First-principles data

SrSiB2O6 (R-3) by r2SCAN with spin–orbit coupling -> spin-orbit-induced spin splitting in the valence band 0.00 meV, valence-band spin-splitting strength α_v 0.00 eV Å, conduction band spin-splitting energy 0.00 meV, conduction-band spin-splitting coefficient α 0.00 eV Å
SrTiSi2O7 (Cmcm) by r2SCAN with spin–orbit coupling -> spin-orbit-induced spin splitting in the valence band 0.00 meV, valence-band spin-splitting strength α_v 0.00 eV Å, conduction band spin-splitting energy 0.00 meV, conduction-band spin-splitting coefficient α 0.00 eV Å
CdCeNa2O4 (P2/m) by r2SCAN with spin–orbit coupling -> spin-orbit-induced spin splitting in the valence band 0.00 meV, valence-band spin-splitting strength α_v 0.00 eV Å, conduction band spin-splitting energy 0.00 meV, conduction-band spin-splitting coefficient α 0.00 eV Å
C14H13NO5 (P-1) by r2SCAN with spin–orbit coupling -> spin-orbit-induced spin splitting in the valence band 0.00 meV, valence-band spin-splitting strength α_v 0.00 eV Å, conduction band spin-splitting energy 0.00 meV, conduction-band spin-splitting coefficient α 0.00 eV Å
GeSe2O6 (Pa-3) by r2SCAN with spin–orbit coupling -> spin-orbit-induced spin splitting in the valence band 0.00 meV, valence-band spin-splitting strength α_v 0.00 eV Å, conduction band spin-splitting energy 0.00 meV, conduction-band spin-splitting coefficient α 0.00 eV Å
Ag3GeF7 (Cm) by r2SCAN with spin–orbit coupling -> spin-orbit-induced spin splitting in the valence band 7 meV, valence-band spin-splitting strength α_v 0.06 eV Å, conduction band spin-splitting energy 0.00 meV
Rb5CuP2 (P63/mmc) by r2SCAN with spin–orbit coupling -> spin-orbit-induced spin splitting in the valence band 0.00 meV, valence-band spin-splitting strength α_v 0.00 eV Å, conduction band spin-splitting energy 0.00 meV, conduction-band spin-splitting coefficient α 0.00 eV Å
K5TlBr6 (C2/m) by r2SCAN with spin–orbit coupling -> spin-orbit-induced spin splitting in the valence band 0.00 meV, valence-band spin-splitting strength α_v 0.00 eV Å, conduction band spin-splitting energy 0.00 meV, conduction-band spin-splitting coefficient α 0.00 eV Å